When an O atom (bonded to 2 Ga and 1 Zn; 3.07 Å from the defect) at interstitial H (charge +1; as a hydroxyl; nearest metals Ga at 2.4 Å, In at 2.6 Å, Zn at 2.8 Å, Ga at 3.2 Å and Zn at 3.3 Å) in a-InGaZnO4 (low density, 4.75 g/cc) is calculated with LAK on r2SCAN geometries (remark: such values missed their lab check; a learned potential made the glass), the nuclear quadrupole coupling constant C_Q of ¹⁷O is 3.52 MHz.
We ran r2SCAN on an O atom (bonded to 3 Ga; 3.33 Å from the defect) at interstitial H (charge -1; as a hydroxyl; nearest metals Ga at 2.4 Å, Ga at 2.7 Å, Ga at 3.6 Å, Ga at 3.7 Å and Ga at 3.7 Å) in Ga2O3 in the amorphous phase (remark: such values missed their lab check; a learned potential made the glass; metals trap two of the electrons, and in HSE06 such forms are almost never as stable as charge +1; the sign means little, as η is near 1) and found that its nuclear quadrupole coupling constant C_Q of ¹⁷O is 4.53 MHz and its asymmetry parameter of the nuclear quadrupole interaction is 0.92.
When an O atom (bonded to 4 In; 3.27 Å from the defect) at an O vacancy (charge 0; the missing O was bonded to 3 In and 1 Zn; nearest metals Zn at 1.5 Å, In at 2.0 Å, In at 2.4 Å, In at 2.7 Å and In at 3.4 Å) in non-crystalline In–Ga–Zn oxide with [In]:[Ga]:[Zn] = 3:1:2 is calculated with r2SCAN (remark: such values missed their lab check; a learned potential made the glass; includes a lasting rearrangement of the glass), the nuclear quadrupole coupling constant C_Q of ¹⁷O is -1.54 MHz and the asymmetry parameter of the nuclear quadrupole interaction is 0.64.
We ran HSE06 on r2SCAN geometries on an O atom (bonded to 2 In and 1 Ga; 3.99 Å from the defect) at an O vacancy holding one H (charge -1; as H on metal; the missing O was bonded to 1 In and 2 Zn; nearest metals Zn at 1.6 Å, Zn at 1.9 Å, In at 2.0 Å, Zn at 3.0 Å and Zn at 3.1 Å) in amorphous In-Ga-Zn oxide (In:Ga:Zn = 1:1:2) (remark: such values missed their lab check; a learned potential made the glass; it may ionize in a larger cell; metals trap two of the electrons, and in HSE06 such forms are almost never as stable as charge +1) and found that its nuclear quadrupole coupling constant C_Q of ¹⁷O is 5.44 MHz.